Relaxed structures from a DFT study of these cases, among others:
- the reaction OH(surface) + HCl(g) → Cl(surface) + H2O(g) on a rearranged form of hydroxylated tetragonal SrTiO3(001), SrO-ended, with OH that bridge two Sr and lattice OH, after replacing 0.8 OH per nm² by Cl
- the reaction OH(surface) + 1/2 Cl2(g) → Cl(surface) + 1/2 O2(g) + 1/2 H2(g) on a rearranged form of hydroxylated tetragonal SrTiO3(001), SrO-ended, with OH that bridge two Sr and lattice OH, after replacing 0.8 OH per nm² by Cl
- the reaction OH(surface) + HCl(g) → Cl(surface) + H2O(g) on a rearranged form of hydroxylated tetragonal SrTiO3(001), SrO-ended, with OH that bridge two Sr and lattice OH, after replacing 1.7 OH per nm² by Cl
- the reaction OH(surface) + 1/2 Cl2(g) → Cl(surface) + 1/2 O2(g) + 1/2 H2(g) on a rearranged form of hydroxylated tetragonal SrTiO3(001), SrO-ended, with OH that bridge two Sr and lattice OH, after replacing 1.7 OH per nm² by Cl
- the removal of one surface atom as SrCl2(g) on a rearranged form of hydroxylated tetragonal SrTiO3(001), SrO-ended, with OH that bridge two Sr and lattice OH, after replacing 1.7 OH per nm² by Cl
- the reaction OH(surface) + HCl(g) → Cl(surface) + H2O(g) on a rearranged form of hydroxylated tetragonal SrTiO3(001), SrO-ended, with OH that bridge two Sr and lattice OH, after replacing 3.3 OH per nm² by Cl
- the reaction OH(surface) + 1/2 Cl2(g) → Cl(surface) + 1/2 O2(g) + 1/2 H2(g) on a rearranged form of hydroxylated tetragonal SrTiO3(001), SrO-ended, with OH that bridge two Sr and lattice OH, after replacing 3.3 OH per nm² by Cl
- the removal of one surface atom as SrCl2(g) on a rearranged form of hydroxylated tetragonal SrTiO3(001), SrO-ended, with OH that bridge two Sr and lattice OH, after replacing 3.3 OH per nm² by Cl

They can include metastable forms and reference structures, such as a clean host or a free molecule. Learned potentials proposed many of the starting structures, and made any amorphous part.

The surface at one coverage (ClH15O63Sr24Ti16), relaxed in r2SCAN+rVV10 with the first 52 atoms held:
119
Lattice="11.0046 0 0 0 11.0046 0 0 0 32" pbc="T T F"
H 7.202 3.811 2.001
H 1.052 4.454 2.002
H 1.699 9.312 2
H 6.559 9.95 2.001
O 7.132 3.881 2.954
O 1.125 4.382 2.954
O 1.627 9.383 2.953
O 6.628 9.88 2.954
H 2.567 8.441 3.75
H 5.689 10.823 3.749
H 8.071 2.937 3.75
H 0.185 5.322 3.752
O 5.189 0.32 4.47
O 8.568 2.433 4.471
O 10.689 5.822 4.472
O 3.065 7.939 4.47
Sr 2.659 0.046 4.571
O 10.838 0.168 4.592
O 2.918 2.586 4.591
Sr 0.096 2.71 4.569
Sr 5.461 2.849 4.569
Sr 2.797 5.41 4.571
Sr 8.16 5.549 4.572
O 5.336 5.67 4.591
O 8.421 8.091 4.593
Sr 5.598 8.211 4.57
Sr 10.963 8.352 4.569
Sr 8.299 10.91 4.571
O 6.912 4.096 6.231
O 1.341 4.164 6.23
O 1.41 9.598 6.231
O 6.843 9.667 6.232
Ti 10.989 0.018 6.427
O 6.875 1.38 6.446
Ti 2.769 2.735 6.428
O 9.629 4.127 6.438
Ti 5.487 5.519 6.428
O 1.373 6.882 6.445
Ti 8.273 8.237 6.431
O 4.128 9.629 6.438
Ti 5.491 0.014 6.511
O 1.373 1.379 6.488
Ti 8.268 2.739 6.513
O 4.128 4.127 6.488
Ti 10.993 5.516 6.512
O 6.875 6.882 6.488
Ti 2.765 8.243 6.513
O 9.63 9.63 6.49
O 4.135 1.363 6.721
O 9.615 1.387 6.721
O 4.112 6.889 6.72
O 9.636 6.866 6.723
Sr 8.223 0.025 8.432
Sr 5.528 2.734 8.438
Sr 10.988 2.781 8.438
O 8.11 2.901 8.388
O 0.142 5.359 8.388
Sr 2.72 5.519 8.437
Sr 8.272 5.474 8.439
Sr 0.028 8.237 8.439
Sr 5.477 8.282 8.432
O 2.608 8.403 8.388
O 5.649 10.856 8.387
Sr 2.77 10.979 8.438
O 2.592 2.912 8.477
O 5.668 5.346 8.477
O 8.089 8.419 8.483
O 0.16 10.842 8.478
O 4.117 1.377 10.153
O 9.631 1.359 10.153
O 4.136 6.868 10.153
O 9.613 6.886 10.166
Ti 11.003 0.012 10.33
Ti 2.758 2.747 10.331
Ti 5.492 5.507 10.33
O 1.371 6.882 10.35
Ti 8.251 8.258 10.323
O 6.88 1.378 10.356
O 9.636 4.124 10.355
O 4.135 9.62 10.362
Ti 5.48 0.025 10.485
O 1.374 1.379 10.457
Ti 8.273 2.74 10.479
O 4.135 4.12 10.453
Ti 10.981 5.53 10.484
O 6.876 6.885 10.479
Ti 2.765 8.236 10.479
O 9.634 9.623 10.476
O 1.4 4.112 10.639
O 6.867 4.149 10.64
O 1.364 9.651 10.642
O 6.904 9.614 10.652
Sr 8.215 0.051 12.283
O 5.336 0.172 12.283
O 8.437 2.578 12.278
Sr 5.58 2.734 12.324
Sr 10.993 2.828 12.313
Sr 8.272 5.431 12.316
Sr 2.675 5.516 12.317
O 10.832 5.682 12.284
O 2.924 8.068 12.279
Sr 0.077 8.242 12.317
Sr 5.455 8.294 12.282
Sr 2.776 10.934 12.324
O 10.706 0.319 12.424
O 3.066 2.442 12.425
O 5.182 5.799 12.424
O 8.559 7.952 12.459
H 2.575 2.93 13.155
H 5.684 5.317 13.153
H 8.139 8.373 13.237
H 0.189 10.827 13.153
O 1.608 3.894 13.925
O 6.655 4.359 13.916
O 1.15 9.863 13.917
Cl 7.025 9.488 14.531
H 1.626 3.866 14.882
H 6.632 4.412 14.873
H 1.089 9.881 14.874

The surface at one coverage (Cl2H14O62Sr24Ti16), relaxed in r2SCAN+rVV10 with the first 52 atoms held:
118
Lattice="11.0046 0 0 0 11.0046 0 0 0 32" pbc="T T F"
H 7.202 3.811 2.001
H 1.052 4.454 2.002
H 1.699 9.312 2
H 6.559 9.95 2.001
O 7.132 3.881 2.954
O 1.125 4.382 2.954
O 1.627 9.383 2.953
O 6.628 9.88 2.954
H 2.567 8.441 3.75
H 5.689 10.823 3.749
H 8.071 2.937 3.75
H 0.185 5.322 3.752
O 5.189 0.32 4.47
O 8.568 2.433 4.471
O 10.689 5.822 4.472
O 3.065 7.939 4.47
Sr 2.659 0.046 4.571
O 10.838 0.168 4.592
O 2.918 2.586 4.591
Sr 0.096 2.71 4.569
Sr 5.461 2.849 4.569
Sr 2.797 5.41 4.571
Sr 8.16 5.549 4.572
O 5.336 5.67 4.591
O 8.421 8.091 4.593
Sr 5.598 8.211 4.57
Sr 10.963 8.352 4.569
Sr 8.299 10.91 4.571
O 6.912 4.096 6.231
O 1.341 4.164 6.23
O 1.41 9.598 6.231
O 6.843 9.667 6.232
Ti 10.989 0.018 6.427
O 6.875 1.38 6.446
Ti 2.769 2.735 6.428
O 9.629 4.127 6.438
Ti 5.487 5.519 6.428
O 1.373 6.882 6.445
Ti 8.273 8.237 6.431
O 4.128 9.629 6.438
Ti 5.491 0.014 6.511
O 1.373 1.379 6.488
Ti 8.268 2.739 6.513
O 4.128 4.127 6.488
Ti 10.993 5.516 6.512
O 6.875 6.882 6.488
Ti 2.765 8.243 6.513
O 9.63 9.63 6.49
O 4.135 1.363 6.721
O 9.615 1.387 6.721
O 4.112 6.889 6.72
O 9.636 6.866 6.723
Sr 8.225 0.021 8.436
Sr 5.53 2.732 8.44
Sr 10.984 2.779 8.436
O 8.108 2.902 8.388
O 0.143 5.355 8.387
Sr 2.723 5.524 8.436
Sr 8.274 5.476 8.442
Sr 0.028 8.235 8.44
Sr 5.481 8.282 8.436
O 2.607 8.405 8.388
O 5.645 10.858 8.387
Sr 2.772 10.979 8.441
O 2.588 2.914 8.482
O 5.665 5.343 8.479
O 8.089 8.416 8.482
O 0.164 10.846 8.479
O 4.116 1.387 10.167
O 9.638 1.369 10.154
O 4.136 6.871 10.155
O 9.618 6.889 10.165
Ti 11.003 0.002 10.333
Ti 2.754 2.75 10.324
Ti 5.501 5.504 10.334
Ti 8.257 8.252 10.324
O 6.881 1.374 10.35
O 9.631 4.125 10.359
O 1.379 6.877 10.351
O 4.129 9.628 10.359
Ti 5.483 0.021 10.488
O 1.378 1.379 10.472
Ti 8.27 2.735 10.474
O 4.125 4.126 10.465
Ti 10.985 5.524 10.489
O 6.88 6.88 10.471
Ti 2.768 8.238 10.474
O 9.628 9.628 10.464
O 6.861 4.145 10.642
O 1.359 9.647 10.643
O 1.395 4.108 10.651
O 6.898 9.61 10.651
Sr 8.209 0.04 12.295
O 5.339 0.172 12.283
O 8.428 2.571 12.276
Sr 5.589 2.729 12.338
Sr 10.961 2.792 12.293
Sr 8.28 5.422 12.337
Sr 2.708 5.543 12.294
O 10.84 5.675 12.283
O 2.926 8.074 12.275
Sr 0.088 8.232 12.34
Sr 5.458 8.294 12.292
Sr 2.78 10.924 12.336
O 10.695 0.304 12.416
O 5.193 5.806 12.417
O 3.061 2.449 12.454
O 8.564 7.951 12.452
H 2.64 2.864 13.235
H 5.689 5.316 13.152
H 8.143 8.365 13.233
H 0.188 10.821 13.151
O 6.646 4.368 13.906
O 1.145 9.872 13.906
Cl 1.512 3.983 14.516
Cl 7.02 9.48 14.517
H 6.609 4.404 14.863
H 1.107 9.91 14.863

The surface at one coverage (Cl4H12O60Sr24Ti16), relaxed in r2SCAN+rVV10 with the first 52 atoms held:
116
Lattice="11.0046 0 0 0 11.0046 0 0 0 32" pbc="T T F"
H 7.202 3.811 2.001
H 1.052 4.454 2.002
H 1.699 9.312 2
H 6.559 9.95 2.001
O 7.132 3.881 2.954
O 1.125 4.382 2.954
O 1.627 9.383 2.953
O 6.628 9.88 2.954
H 2.567 8.441 3.75
H 5.689 10.823 3.749
H 8.071 2.937 3.75
H 0.185 5.322 3.752
O 5.189 0.32 4.47
O 8.568 2.433 4.471
O 10.689 5.822 4.472
O 3.065 7.939 4.47
Sr 2.659 0.046 4.571
O 10.838 0.168 4.592
O 2.918 2.586 4.591
Sr 0.096 2.71 4.569
Sr 5.461 2.849 4.569
Sr 2.797 5.41 4.571
Sr 8.16 5.549 4.572
O 5.336 5.67 4.591
O 8.421 8.091 4.593
Sr 5.598 8.211 4.57
Sr 10.963 8.352 4.569
Sr 8.299 10.91 4.571
O 6.912 4.096 6.231
O 1.341 4.164 6.23
O 1.41 9.598 6.231
O 6.843 9.667 6.232
Ti 10.989 0.018 6.427
O 6.875 1.38 6.446
Ti 2.769 2.735 6.428
O 9.629 4.127 6.438
Ti 5.487 5.519 6.428
O 1.373 6.882 6.445
Ti 8.273 8.237 6.431
O 4.128 9.629 6.438
Ti 5.491 0.014 6.511
O 1.373 1.379 6.488
Ti 8.268 2.739 6.513
O 4.128 4.127 6.488
Ti 10.993 5.516 6.512
O 6.875 6.882 6.488
Ti 2.765 8.243 6.513
O 9.63 9.63 6.49
O 4.135 1.363 6.721
O 9.615 1.387 6.721
O 4.112 6.889 6.72
O 9.636 6.866 6.723
Sr 8.226 0.023 8.441
Sr 5.53 2.729 8.441
Sr 10.982 2.779 8.44
O 8.108 2.9 8.387
O 0.145 5.356 8.386
Sr 2.724 5.526 8.441
Sr 8.276 5.476 8.442
Sr 0.028 8.232 8.44
Sr 5.479 8.282 8.441
O 2.607 8.403 8.387
O 5.646 10.86 8.387
Sr 2.775 10.98 8.44
O 2.588 2.917 8.481
O 5.665 5.34 8.482
O 8.087 8.419 8.482
O 0.164 10.843 8.482
O 4.116 1.39 10.167
O 9.64 1.367 10.166
O 4.138 6.869 10.166
O 9.618 6.892 10.163
Ti 0.001 0 10.326
Ti 2.749 2.754 10.327
Ti 5.504 5.502 10.327
Ti 8.252 8.256 10.327
O 6.878 1.376 10.352
O 9.627 4.129 10.353
O 1.376 6.879 10.352
O 4.125 9.632 10.353
Ti 5.487 0.016 10.482
O 1.376 1.377 10.469
Ti 8.269 2.736 10.482
O 4.125 4.13 10.473
Ti 10.988 5.518 10.48
O 6.878 6.879 10.471
Ti 2.766 8.24 10.48
O 9.628 9.632 10.469
O 1.392 4.11 10.651
O 6.858 4.145 10.651
O 1.356 9.648 10.651
O 6.895 9.612 10.653
Sr 8.197 0.049 12.328
O 5.331 0.173 12.276
O 8.424 2.581 12.275
Sr 5.555 2.705 12.326
Sr 10.958 2.809 12.327
Sr 8.3 5.447 12.325
Sr 2.697 5.554 12.322
O 10.831 5.675 12.273
O 2.922 8.084 12.273
Sr 0.057 8.204 12.324
Sr 5.453 8.31 12.326
Sr 2.797 10.949 12.325
O 10.701 0.305 12.437
O 3.051 2.448 12.437
O 5.199 5.809 12.437
O 8.56 7.95 12.434
H 2.641 2.866 13.227
H 5.612 5.394 13.228
H 8.145 8.362 13.225
H 0.109 10.893 13.227
Cl 1.533 3.987 14.48
Cl 6.721 4.284 14.482
Cl 7.035 9.466 14.482
Cl 1.221 9.778 14.482

The surface at one coverage (Cl6H10O58Sr24Ti16), relaxed in r2SCAN+rVV10 with the first 52 atoms held:
114
Lattice="11.0046 0 0 0 11.0046 0 0 0 32" pbc="T T F"
H 7.202 3.811 2.001
H 1.052 4.454 2.002
H 1.699 9.312 2
H 6.559 9.95 2.001
O 7.132 3.881 2.954
O 1.125 4.382 2.954
O 1.627 9.383 2.953
O 6.628 9.88 2.954
H 2.567 8.441 3.75
H 5.689 10.823 3.749
H 8.071 2.937 3.75
H 0.185 5.322 3.752
O 5.189 0.32 4.47
O 8.568 2.433 4.471
O 10.689 5.822 4.472
O 3.065 7.939 4.47
Sr 2.659 0.046 4.571
O 10.838 0.168 4.592
O 2.918 2.586 4.591
Sr 0.096 2.71 4.569
Sr 5.461 2.849 4.569
Sr 2.797 5.41 4.571
Sr 8.16 5.549 4.572
O 5.336 5.67 4.591
O 8.421 8.091 4.593
Sr 5.598 8.211 4.57
Sr 10.963 8.352 4.569
Sr 8.299 10.91 4.571
O 6.912 4.096 6.231
O 1.341 4.164 6.23
O 1.41 9.598 6.231
O 6.843 9.667 6.232
Ti 10.989 0.018 6.427
O 6.875 1.38 6.446
Ti 2.769 2.735 6.428
O 9.629 4.127 6.438
Ti 5.487 5.519 6.428
O 1.373 6.882 6.445
Ti 8.273 8.237 6.431
O 4.128 9.629 6.438
Ti 5.491 0.014 6.511
O 1.373 1.379 6.488
Ti 8.268 2.739 6.513
O 4.128 4.127 6.488
Ti 10.993 5.516 6.512
O 6.875 6.882 6.488
Ti 2.765 8.243 6.513
O 9.63 9.63 6.49
O 4.135 1.363 6.721
O 9.615 1.387 6.721
O 4.112 6.889 6.72
O 9.636 6.866 6.723
Sr 5.482 2.729 8.439
O 8.139 2.868 8.404
O 0.081 5.383 8.391
Sr 8.312 5.456 8.448
Sr 0.054 8.198 8.444
Sr 5.447 8.312 8.441
O 2.631 8.412 8.379
O 5.64 10.861 8.394
Sr 2.793 0.008 8.479
Sr 8.197 0.074 8.458
Sr 0.028 2.778 8.462
O 2.623 2.889 8.459
O 5.717 5.375 8.457
Sr 2.712 5.461 8.476
O 8.138 8.423 8.508
O 0.072 10.825 8.496
O 4.178 6.877 10.14
O 4.166 1.409 10.172
Ti 5.481 5.528 10.246
O 6.885 1.404 10.347
O 9.641 4.12 10.33
O 1.343 6.869 10.271
Ti 8.2 8.298 10.308
Ti 0.048 10.945 10.294
O 9.633 1.318 10.395
O 1.301 1.387 10.424
O 9.591 6.914 10.367
O 4.167 9.588 10.391
Ti 5.417 0.023 10.521
Ti 2.737 2.687 10.482
Ti 8.237 2.764 10.483
O 4.192 4.181 10.452
Ti 0.027 5.518 10.463
Ti 2.768 8.242 10.487
O 1.387 4.14 10.558
O 6.899 4.191 10.599
O 6.907 6.908 10.588
O 1.32 9.579 10.551
O 6.915 9.643 10.624
O 9.626 9.63 10.709
Sr 5.519 2.73 12.245
Sr 10.936 2.844 12.243
Sr 8.334 5.452 12.22
O 2.812 7.879 12.226
O 5.525 0.148 12.323
Sr 8.155 0.132 12.257
O 2.94 2.697 12.31
O 8.35 2.735 12.329
O 10.899 5.565 12.306
Sr 0.195 8.157 12.343
Sr 2.498 5.329 12.598
Sr 5.166 8.62 12.575
Cl 5.427 5.652 13.134
Cl 0.067 0.07 13.273
Cl 8.26 8.258 13.308
Sr 2.893 1.167 14.18
O 1.515 7.084 14.458
H 2.184 7.774 14.677
Cl 1.193 3.511 14.784
Cl 3.559 9.459 14.902
Cl 5.263 2.342 15.036
H 1.22 6.7 15.291

The surface at one coverage (Cl8H8O56Sr24Ti16), relaxed in r2SCAN+rVV10 with the first 52 atoms held:
112
Lattice="11.0046 0 0 0 11.0046 0 0 0 32" pbc="T T F"
H 7.202 3.811 2.001
H 1.052 4.454 2.002
H 1.699 9.312 2
H 6.559 9.95 2.001
O 7.132 3.881 2.954
O 1.125 4.382 2.954
O 1.627 9.383 2.953
O 6.628 9.88 2.954
H 2.567 8.441 3.75
H 5.689 10.823 3.749
H 8.071 2.937 3.75
H 0.185 5.322 3.752
O 5.189 0.32 4.47
O 8.568 2.433 4.471
O 10.689 5.822 4.472
O 3.065 7.939 4.47
Sr 2.659 0.046 4.571
O 10.838 0.168 4.592
O 2.918 2.586 4.591
Sr 0.096 2.71 4.569
Sr 5.461 2.849 4.569
Sr 2.797 5.41 4.571
Sr 8.16 5.549 4.572
O 5.336 5.67 4.591
O 8.421 8.091 4.593
Sr 5.598 8.211 4.57
Sr 10.963 8.352 4.569
Sr 8.299 10.91 4.571
O 6.912 4.096 6.231
O 1.341 4.164 6.23
O 1.41 9.598 6.231
O 6.843 9.667 6.232
Ti 10.989 0.018 6.427
O 6.875 1.38 6.446
Ti 2.769 2.735 6.428
O 9.629 4.127 6.438
Ti 5.487 5.519 6.428
O 1.373 6.882 6.445
Ti 8.273 8.237 6.431
O 4.128 9.629 6.438
Ti 5.491 0.014 6.511
O 1.373 1.379 6.488
Ti 8.268 2.739 6.513
O 4.128 4.127 6.488
Ti 10.993 5.516 6.512
O 6.875 6.882 6.488
Ti 2.765 8.243 6.513
O 9.63 9.63 6.49
O 4.135 1.363 6.721
O 9.615 1.387 6.721
O 4.112 6.889 6.72
O 9.636 6.866 6.723
Sr 8.227 0.011 8.447
Sr 5.407 2.725 8.44
O 2.635 2.933 8.413
O 0.086 5.386 8.403
Sr 5.442 8.298 8.439
O 2.634 8.375 8.381
O 5.69 10.891 8.385
Sr 0.086 2.808 8.485
O 8.073 2.898 8.453
O 5.728 5.36 8.504
Sr 2.714 5.484 8.512
Sr 8.339 5.533 8.466
Sr 0.076 8.197 8.46
O 8.133 8.391 8.482
O 0.005 10.794 8.475
Sr 2.764 10.991 8.467
O 4.147 1.377 10.116
O 1.317 1.355 10.188
O 4.209 6.884 10.248
Ti 0.075 0.006 10.286
O 9.534 1.357 10.324
Ti 8.263 2.784 10.289
Ti 5.474 5.448 10.297
O 1.355 6.91 10.323
O 9.6 6.932 10.334
Ti 8.256 8.291 10.281
O 4.159 9.587 10.275
O 4.197 4.095 10.424
O 9.558 4.155 10.385
Ti 5.401 0.037 10.477
O 6.869 1.448 10.511
Ti 2.722 2.699 10.488
Ti 2.777 8.236 10.538
O 1.322 9.616 10.536
O 1.325 4.073 10.57
Ti 0.097 5.498 10.554
O 6.911 6.906 10.623
O 6.922 9.641 10.57
O 6.889 4.15 10.75
O 9.604 9.632 10.674
Sr 8.157 0.048 12.221
O 2.798 2.35 12.246
Sr 8.341 5.541 12.221
Sr 5.468 8.374 12.201
O 5.369 0.025 12.286
O 10.837 5.639 12.333
Sr 0.142 8.22 12.314
O 2.88 8.197 12.343
Sr 5.304 2.68 12.402
Sr 0.612 3.3 12.891
Cl 0.069 0.331 12.958
Cl 8.434 2.791 13.179
Cl 5.383 5.579 13.177
Cl 8.308 8.28 13.281
Sr 3.137 10.934 13.498
Sr 2.995 6.866 14.502
Cl 4.604 1.812 14.987
Cl 1.113 8.86 14.975
Cl 4.864 8.93 14.951
Cl 1.639 4.534 15.164
